Calculated properties

Task: estimate the r²SCAN result for Ca2MnNi3As4 (P-4m2).
Answer: magnetic polarization J 0.27 T and spin polarization at E_F -5 %

Task: estimate the r²SCAN result for Zr2FeZn (P4/mmm).
Answer: magnetic polarization J 0.073 T and spin polarization at E_F -3 %

Q: What does r²SCAN+U give for CsK2PuCl6 (R3)?
A: The magnetic polarization J is 0.16 T.

Q: What does r²SCAN+U give for Ce4NbO10 (R-3m)?
A: The magnetic polarization J is 0.060 T and the spin polarization at E_F is 97 %.

Q: What does r²SCAN give for NiPtZn (Amm2)?
A: The magnetic polarization J is 0.11 T and the spin polarization at E_F is -3 %.

Q: What does r²SCAN give for Zr6NiZn5 (Immm)?
A: The magnetic polarization J is 0.11 T and the spin polarization at E_F is -42 %.

Task: estimate the r²SCAN result for MgVTeO6 (P-31c).
Answer: magnetic polarization J 0.12 T

Task: estimate the r²SCAN+U result for Ba2PuHfO6 (R-3).
Answer: magnetic polarization J 0.30 T